Computed values

## amorphous In-Zn mixed oxide with a molar In-to-Zn ratio of 2:1, O atom (bonded to 3 In and 1 Zn; 2.88 Å from the defect) at interstitial H (charge +1; as a hydroxyl; nearest metals Zn at 2.4 Å, In at 2.5 Å, In at 2.6 Å, In at 2.7 Å and Zn at 2.8 Å)
r2SCAN results
remark: such values missed their lab check; a learned potential made the glass
C_Q(¹⁷O): 2.33 MHz
EFG asymmetry parameter η: 0.67

## carbon (space group #227), substitutional Se (Se<sub>C</sub>), charge +1, 1 unpaired electron
r2SCAN results
off-centre shift of selenium relative to the lattice site: 0.15 angstrom

## otherwise bare InN(10-10), reaction Mg(C5H5)2(g) + NH2* → NH(MgC5H5)* + C5H6(g) (exchange with a surface group; the two bonds swap partners) at a surface In atom, a neighbouring N bears H, 1.61 nm² cell
RPBE//r2SCAN+rVV10 results
remark: not checked against measurements; a higher saddle may lie on the way; a lower path may exist; the saddle covers only a later part of the step; the saddle covers only part of the step; the surface rearranged as it relaxed
reverse activation energy from the adsorbed products: 1.19 eV

## sinoite (disilicon dinitride oxide), pair made of an Al-on-Si substitution and an Al-on-Si substitution (Al<sub>Si</sub>–Al<sub>Si</sub>), charge -1, spin 1/2, about C1 symmetry, nucleus: Si with 1 O at 1.63 Å and 3 N at 1.71 to 1.73 Å, 4.33 Å from the atom with the most spin
PBEsol on HSE06 geometries results
remark: the isotropic part lacks core polarization
²⁹Si Fermi contact term: -4.65 MHz
A<sub>dip</sub>(²⁹Si) (A∥ = A<sub>iso</sub> + 2A_dip): -0.62 MHz

## a single Ir adatom on monolayer 1T-HfSe2
transition-state theory on r2SCAN+rVV10 results
remark: this method missed its lab check on barriers; may depend on the cell and k-mesh; the prefactor is assumed, and may be tenfold off
per-path rate constant for hopping in the lowest-barrier direction at 25 °C: 620000 s⁻¹
per-path rate constant for hopping in the lowest-barrier direction at 100 °C: 2e+07 s⁻¹
per-path rate constant for hopping in the lowest-barrier direction at 250 °C: 1.1e+09 s⁻¹
per-path rate constant for hopping in the lowest-barrier direction at 400 °C: 1.1e+10 s⁻¹

## BiSbTe<sub>3</sub> (space group #10), Mg at an interstitial site (Mg<sub>i</sub>), an ordered alloy, with the pure elements as reservoirs
rev-vdW-DF2 with HSE06 band edges results
remark: an unsure finite-size correction; a lower state may be missing; not checked against measurements
formation energy with the Fermi level at midgap: -0.74 eV
defect charge state q (E<sub>F</sub> at midgap): 2 e

## amorphous In-Ga-Zn-O (In:Ga:Zn = 2:1:1), O atom (neighbours Ga at 1.86 Å (which has 4 O), Ga at 1.98 Å (5 O), In at 2.19 Å (6 O)), defect-free, quenched sample 6, 1 eV broadening, energy scale calibrated to ZnO's measured peak
r2SCAN with a full core hole results
remark: not checked against measurements; a learned potential made the glass
absolute height of the 1st of 3 peaks in the oxygen K-edge absorption spectrum: 1.32 Mb
O K-edge XAS peak cross-section (peak 2 of 3): 0.63 Mb
O K-edge NEXAFS cross section at the 3rd of 3 maxima: 0.45 Mb

## bare InP(110) surface, surface In atom (bonded to 3 P, and to O of the adsorbate; 0.2 Å below the adsorbate-free surface's top heavy atom) beside the adsorbed product of the step H2O → OH* + H* (H2O dissociates at a bond to H), coverage 0.68 per nm²
r2SCAN on r2SCAN+rVV10 geometries results
remark: the product may have lower forms
ground-state q<sub>Bader</sub>(In): 1.19 e
final-state Bader charge of In, including the core-hole charge: 1.41 e

## α-gallium nitride, pair made of a Ge-on-Ga substitution and a missing Ga atom (Ge<sub>Ga</sub>–v<sub>Ga</sub>), net spin 3 μB at charge +1 and 2 μB at charge 0
HSE06 results
remark: the spin is unsure; such values missed their lab check
energy released on relaxing charge state +1 from the equilibrium geometry of charge state 0 to its own: 0.57 eV
Huang–Rhys factor in charge state +1, starting from the geometry of charge state 0: 14
effective vibrational quantum ħΩ at charge +1 along the generalized coordinate Q between charge states +1 and 0: 34 meV
energy released on relaxing charge state 0 from the equilibrium geometry of charge state +1 to its own: 0.48 eV
Huang–Rhys factor in charge state 0, starting from the geometry of charge state +1: 12
effective vibrational quantum ħΩ at charge 0 along the generalized coordinate Q between charge states +1 and 0: 34 meV

## amorphous SiOCN with 11% H (modelled as Si40O40N18C10H14), reaction Si-O + HBr → Si-Br + H-O of one molecule with one Si-O bond, at one 1.61 Å bond picked as typical, with the attacked Si bonded to 2 O, 1 N and 1 C, and the leaving O to 2 Si at an angle of 152° to the bond
PBE0-D3(BJ) on r2SCAN+rVV10 geometries results
remark: the glass is a bond-switching model; the attacked bond doesn't fully break
computed Γ-point band gap of the cell at the transition state: 5.32 eV
computed product-state energy gap of the cell at the Gamma point: 5.58 eV

## amorphous In-Ga mixed oxide with a molar In-to-Ga ratio of 1:5, Ga atom (bonded to 4 O and 1 H; to 4 O without the defect; 1.76 Å from the defect) at interstitial H (charge -1; as H on metal; nearest metals Ga at 1.7 Å, Ga at 1.8 Å, Ga at 2.7 Å, Ga at 3.2 Å and Ga at 3.2 Å)
r2SCAN results
remark: such values missed their lab check; a learned potential made the glass; usually not the lowest form at this charge
C_Q(⁷¹Ga): 19.0 MHz
EFG asymmetry parameter η: 0.62

## α-tin monoxide, K-on-Sn substitution (K<sub>Sn</sub>), charge -1
r2SCAN results
remark: such values missed their lab check
initial-state O 1s core-level binding-energy shift relative to the perfect crystal, averaged over 4 atoms 2.6 Å from the defect center: -0.70 eV

## amorphous HfO2 on monolayer WS2, Hf atom (bonded to 6 O at 1.95 to 2.68 Å; 2.5 Å from the defect's centre; 2.5 Å into the amorphous HfO2 from the interface) at an O vacancy (charge +2; 1.1 Å into the amorphous HfO2 from the interface) in a stack
r2SCAN ΔSCF on HSE06+D3(BJ) geometries results
remark: atoms' shifts narrowly missed their lab check; one small model of the interface; atoms move off their sites; the defect has rebonded away from its first site; the frozen core made Hf's shifts 21% too large in test molecules
defect-induced shift in the Hf 4f binding energy of the same atom: 0.90 eV

## reaction Ru(tmm)(CO)3* → Ru(CO)3* + tmm* on Al-terminated RuAl(100) precovered with 16.1 H per nm², 1.61 nm² cell, tmm: trimethylenemethane
harmonic transition-state theory on RPBE//rev-vdW-DF2 results
remark: DFT didn't follow the whole path; may be too fast, as any rise to the separated fragments isn't counted
log10 of the rate constant of the forward reaction in s⁻¹ at 200 °C: 12.4
log10 of the rate constant of the forward reaction in s⁻¹ at 300 °C: 12.5
log10 of the rate constant of the forward reaction in s⁻¹ at 400 °C: 12.5
log10 of the probability of reaction per impinging gas molecule at 300 °C, provided the layer does not block it: -4.2

## short-circuited Ir(111)/Hf<sub>0.5</sub>Zr<sub>0.5</sub>O<sub>2</sub>(111)/Ir(111) capacitor with the film in the ferroelectric Pca2_1 phase, 6 cation planes thick, ordered alloy, fcc Ir strained to fit the film, abrupt single-domain model, polarization counted from cubic fluorite, with 1/2 O removed and 1/2 N added for each outermost cation at its top interface
RPBE on r2SCAN+rVV10 geometries results
remark: not checked against measurements; such voltages were far off in lab checks, mostly with the wrong sign
built-in voltage V<sub>bi</sub> (top minus bottom electron barrier, D = 0): -0.30 V

## hexagonal lanthanum oxide, pair made of a Ge-on-La substitution and a N-on-O substitution (Ge<sub>La</sub>–N<sub>O</sub>), in its lowest form at each charge
DD-r2SCAN results
remark: not checked against measurements
triple donor level (3+/2+) above E<sub>v</sub>: 2.20 eV
pressure coefficient of the (+3/+2) charge transition level with respect to the valence band edge: -36 meV/GPa
d[E<sub>C</sub> − ε(+3/+2)]/dP: 39 meV/GPa